{"compound": "bare rhodium(111)", "system": "reaction SiMe3(NMe2) → C5H14NSi* + H* (by C-H scission; SiMe3(NMe2) = (dimethylamino)trimethylsilane), 0.99 nm² cell, gas at 10 Pa", "method": "transition-state theory on r²SCAN+rVV10", "remark": "this method missed its lab check on sticking probabilities; r2SCAN+rVV10's magnetism here may be an artefact; with estimated vibrations", "Arrhenius activation energy for reaction from the adsorbed state (250 °C) [eV]": 0.26, "base-10 logarithm of the Arrhenius A factor for reaction from the adsorbed precursor state in s⁻¹ at 250 °C": 12.4, "decadic logarithm of the rate coefficient in s⁻¹ for reaction out of the adsorbed state at 250 °C": 9.9, "log10 of the rate constant of the reverse reaction in s⁻¹ at 250 °C": 4.4, "log10 of the reactive sticking probability at 250 °C": 0.0}
{"compound": "bare tungsten(110)", "system": "reaction MoCl5 → MoCl4* + Cl* at a full inhibitor layer of acetone (bound by acetone → C3H5O* + ½ H2; 4.7 per nm²), less one molecule per cell,, 1.48 nm² cell, gas at 10 Pa", "method": "transition-state theory on r²SCAN+rVV10", "remark": "not checked against measurements; the inhibitors move aside, over an unknown barrier; with estimated vibrations", "Arrhenius activation energy for reaction from the adsorbed state (400 °C) [eV]": 0.49, "base-10 logarithm of the Arrhenius A factor for reaction from the adsorbed precursor state in s⁻¹ at 400 °C": 13.2, "decadic logarithm of the rate coefficient in s⁻¹ for reaction out of the adsorbed state at 400 °C": 9.6, "log10 of the rate constant of the reverse reaction in s⁻¹ at 400 °C": 12.0, "log₁₀ of the forward reaction rate per surface site (s⁻¹) at 400 °C, back reaction ignored": 4.1}
{"compound": "bare copper(111)", "system": "reaction C4H9S* + H2O → Et2S + OH* at a full inhibitor layer of diethyl sulfide (bound by Et2S → C4H9S* + ½ H2; 2.7 per nm²), 1.48 nm² cell, gas at 10 Pa", "method": "transition-state theory on optB88-vdW//r²SCAN+rVV10", "remark": "r2SCAN+rVV10 missed its lab check on layers' densities and losses", "Arrhenius activation energy for reaction from the adsorbed state (250 °C) [eV]": 0.55, "decadic logarithm of the rate coefficient in s⁻¹ for reaction out of the adsorbed state at 250 °C": 6.4, "log10 of the rate constant of the reverse reaction in s⁻¹ at 250 °C": 3.1, "EA (Arrhenius) for volatile product desorption at 250 °C [eV]": 0.91, "log10 of the desorption rate constant of the gaseous product in s⁻¹ at 250 °C": 8.8, "log10 of the reactive sticking probability at 250 °C": -5.8}
{"compound": "a-SiO2 with a surface OH coverage of 4.1 per nm²", "system": "reaction O-H* + AlH3(NMe3) → O-AlH2(NMe3)* + H2 (AlH3(NMe3) = trihydrido(trimethylamine)aluminium), 1.45 nm² cell, gas at 10 Pa", "method": "transition-state theory on r²SCAN+rVV10", "remark": "this method missed its lab check on sticking probabilities; one patch of a glass that a learned potential made; the slab has a lower form", "Arrhenius activation energy for reaction from the adsorbed state (250 °C) [eV]": 0.33, "base-10 logarithm of the Arrhenius A factor for reaction from the adsorbed precursor state in s⁻¹ at 250 °C": 11.8, "decadic logarithm of the rate coefficient in s⁻¹ for reaction out of the adsorbed state at 250 °C": 8.6, "log10 of the rate constant of the reverse reaction in s⁻¹ at 250 °C": -5.3, "log10 of the reactive sticking probability at 250 °C": 0.0}
{"compound": "bare Co(0001)", "system": "reaction Hf(NMe2)4 → C8H23HfN4* + H* (by C-H scission; Hf(NMe2)4 = tetrakis(dimethylamido)hafnium) at a full inhibitor layer of butanal (bound by butanal → C4H7O* + ½ H2; 6.1 per nm²), less one molecule per cell,, 1.47 nm² cell, gas at 10 Pa", "method": "transition-state theory on optB88-vdW//r²SCAN+rVV10", "remark": "not checked against measurements; an unconfirmed saddle; the inhibitors move aside, over an unknown barrier; the reference layer relaxed to a lower form; with estimated vibrations", "Arrhenius activation energy for reaction from the adsorbed state (250 °C) [eV]": 1.76, "decadic logarithm of the rate coefficient in s⁻¹ for reaction out of the adsorbed state at 250 °C": -7.1, "log10 of the reactive sticking probability at 250 °C": -19.0}
{"compound": "Si0.5Ge0.5(100), with OH on each dimer's Si and H on its Ge, on alternate sides of the row", "system": "reaction Mo(CO)6 → Mo(CO)5* + CO, 1.22 nm² cell, gas at 10 Pa", "method": "transition-state theory on r²SCAN+rVV10", "remark": "this method missed its lab check on sticking probabilities; one random arrangement of the alloy", "Arrhenius activation energy for reaction from the adsorbed state (250 °C) [eV]": 1.28, "base-10 logarithm of the Arrhenius A factor for reaction from the adsorbed precursor state in s⁻¹ at 250 °C": 12.7, "decadic logarithm of the rate coefficient in s⁻¹ for reaction out of the adsorbed state at 250 °C": 0.4, "log10 of the rate constant of the reverse reaction in s⁻¹ at 250 °C": 8.3, "log10 of the reactive sticking probability at 250 °C": -11.7}
{"compound": "clean NiAl (110) facet", "system": "reaction [C4H9S]* + HfCl4 → Cl* + [C4H9S]HfCl3 at a full inhibitor layer of butanethiol (bound by BuSH → C4H9S* + ½ H2; 6.5 per nm²), 0.92 nm² cell, gas at 10 Pa", "method": "transition-state theory on optB88-vdW//r²SCAN+rVV10", "remark": "not checked against measurements; a higher saddle may lie on the way; an inhibitor lifts off the surface, over an unknown barrier; an unconfirmed saddle; with estimated vibrations", "Arrhenius activation energy for reaction from the adsorbed state (250 °C) [eV]": 1.27, "decadic logarithm of the rate coefficient in s⁻¹ for reaction out of the adsorbed state at 250 °C": 0.2, "log10 of the rate constant of the reverse reaction in s⁻¹ at 250 °C": 2.1, "log10 of the reactive sticking probability at 250 °C": -13.0}
{"compound": "bare molybdenum(110)", "system": "reaction MoO2Cl2 → MoO2Cl* + Cl* at a full inhibitor layer of benzenethiol (bound by PhSH → C6H5S* + ½ H2; 2.0 per nm²), 1.54 nm² cell, gas at 10 Pa", "method": "transition-state theory on rev-vdW-DF2//r²SCAN+rVV10", "remark": "not checked against measurements; the inhibitors move aside, over an unknown barrier; with estimated vibrations", "Arrhenius activation energy for reaction from the adsorbed state (400 °C) [eV]": 0.44, "decadic logarithm of the rate coefficient in s⁻¹ for reaction out of the adsorbed state at 400 °C": 9.9, "log10 of the rate constant of the reverse reaction in s⁻¹ at 400 °C": 3.5, "log10 of the reactive sticking probability at 400 °C": 0.0}